HSE06 on r2SCAN geometries predicts that an O atom (bonded to 1 Ga and 2 Zn; 3.30 Å from the defect) at an O vacancy holding one H (charge +1; as H on metal; the missing O was bonded to 1 In, 1 Ga and 2 Zn; nearest metals Zn at 1.9 Å, Zn at 1.9 Å, In at 2.3 Å, Ga at 2.9 Å and Ga at 3.6 Å) in non-crystalline In–Ga–Zn oxide with [In]:[Ga]:[Zn] = 1:1:2 (remark: such values missed their lab check; a learned potential made the glass) has a ¹⁷O quadrupole coupling constant (C_Q) of -3.82 MHz. r2SCAN with semicore states predicts that an O atom (bonded to 1 In and 2 Ga at 1.82 to 2.31 Å) in a-InGaZnO4 cooled at a rate of 270 × 10¹² K/s (quenched, defect-free, sample ID 5) (remark: such values missed their lab check; a learned potential made the glass) has a ¹⁷O quadrupole coupling constant (C_Q) of -4.08 MHz.